Formula, Symmetry, Functional, Remark, Result
ordered K0.25Li0.75US3, No. 204, r2SCAN shifted to the HSE06 gap, -, α_direct at λ = 589 nm 0.00 per μm; ideal PCE at 0.5 μm absorber thickness (direct transitions only) 11.8 %
Zn4Rh5Nb, No. 123, r²SCAN, "metallic, and in good metals electrons carry most of the heat", Pugh's ductility index (B/G) 3.53; compressional wave velocity 5.01 km/s; transverse wave speed cT 2.27 km/s; mean sound velocity vm 2.56 km/s; TD 317 K; minimum lattice thermal conductivity κ_min 0.92 W m⁻¹ K⁻¹
tetragonal HgAg2I4, -, r2SCAN shifted to the HSE06 gap + spin-orbit coupling, -, zero-frequency electronic refractive index 2.28; ion-clamped dielectric constant 5.22; n(589 nm) 2.59; birefringence in the long-wavelength limit 0.007; Δn at 589 nm 0.025; lowest photon energy with direct absorption coefficient α_dir ≥ 1 μm⁻¹ 2.01 eV
PdY6Te2, No. 189, r2SCAN+rVV10, -, yttrium 4d occupation number per atom 2.1; DOS-weighted average of E − EF over occupied Y 4d states -1.64 eV; palladium 4d occupation number per atom 9.2; DOS-weighted average of E − EF over occupied Pd 4d states -3.66 eV; tellurium 5s occupation number per atom 1.6; DOS-weighted average of E − EF over occupied Te 5s states -12.52 eV
BaNa6O4, No. 137, r²SCAN, -, Vzz(Ba) 5.47 ×10²¹ V/m²; η of the EFG at Ba 0.00; absolute value of eQV_zz/h at the barium nucleus 31.2 MHz; position of the highest-frequency peak in the barium NQR spectrum 15.6 MHz; Vzz(O) -3.04 ×10²¹ V/m²; η of the EFG at O 0.39
MoTiGd2O8, No. 82, r²SCAN, -, cell volume per atom 12.5 A^3/atom
CePtZn, Pnma, r²SCAN, -, logarithmic derivative of the magnetic moment with respect to volume 1.96; modulus of hydrostatic compression 84.8 GPa
Cu3La, No. 166, r²SCAN, -, shear modulus of elasticity 27.7 GPa; Young's modulus E 74.8 GPa; Poisson's ratio 0.35; crystal density 7.34 g cm⁻³; modulus of hydrostatic compression 81.7 GPa; universal elastic anisotropy index 1.5
ZnCu2Ir, No. 123, r²SCAN, -, 5d-projected local density of states at the Fermi level per eV per iridium atom 1.03; 3d-projected local density of states at the Fermi level per eV per copper atom 0.19; 3d-projected local density of states at the Fermi level per eV per zinc atom 0.013
GaY6Se2S3, No. 12, r²SCAN, -, reflectance at 450 nm 32 %; reflectance at 550 nm 33 %; reflectance at 633 nm 38 %; reflectance at 650 nm 38 %
Sm3Si2O8Cl, No. 62, r²SCAN, -, samarium 5d occupation number per atom 1.2; Sm 5d-band center vs. VBM (occupied states) -2.83 eV; silicon 3p occupation number per atom 0.9; Si 3p-band center vs. VBM (occupied states) -3.80 eV; oxygen 2p occupation number per atom 5.0; O 2p-band center vs. VBM (occupied states) -2.21 eV
Sr2Pb2Cu3CmO8, No. 10, HSE, -, calculated VBM–CBM gap 2.15 eV